First-principles data

With r2SCAN+SOC, we obtain for a (11-20) slab of La₃Bi₂S in P-3m1 (t_film = 8.9 Å) (remark: doubtful: it includes the strain energy of another functional's geometry) a surface energy per unit area of 0.9 J m⁻².

Calculations on h-ditungsten trinitride with LDA yield a D(E) averaged from about 0.4 eV below to about 0.4 eV above EF of 0.412 states/eV per atom.